Simulation summary

| crystal | symmetry | case | method | remark | result |
|---|---|---|---|---|---|
| wurtzite aluminium nitride | P6_3mc, no. 186 | pair made of Si replacing Al and a missing Al atom (Si_{Al}–v_{Al}), energetically preferred configuration in each charge state | HSE | not checked against measurements | CTL (0/-1) referenced to the valence band edge, cell volume changed hydrostatically by -1.5% 2.017 eV; CTL (0/-1) referenced to the valence band edge, cell volume changed hydrostatically by +1.5% 1.995 eV; thermodynamic transition level ε(0/-1) relative to the valence band maximum under -2% biaxial strain in the (001) plane 2.226 eV; thermodynamic transition level ε(0/-1) relative to the valence band maximum under +2% biaxial strain in the (001) plane 1.752 eV; defect level E(0/-1) − E_v in the most stable orientation, uniaxially stressed along [100] to -1% strain 2.044 eV; defect level E(0/-1) − E_v in the most stable orientation, uniaxially stressed along [100] to +1% strain 1.965 eV |
| c-elemental silicon | - | interstitial F atom (F_{i}), energetically preferred configuration in each charge state | HSE | - | CTL (+1/-1) referenced to the valence band edge, cell volume changed hydrostatically by -1.5% 0.769 eV; CTL (+1/-1) referenced to the valence band edge, cell volume changed hydrostatically by +1.5% 0.845 eV; ε(+1/-1) − E_VBM at -2% (001) biaxial strain, lowest-energy orientation 0.651 eV; ε(+1/-1) − E_VBM at +2% (001) biaxial strain, lowest-energy orientation 0.705 eV; defect level E(+1/-1) − E_v in the most stable orientation, uniaxially stressed along [110] to -1% strain 0.741 eV; defect level E(+1/-1) − E_v in the most stable orientation, uniaxially stressed along [110] to +1% strain 0.805 eV |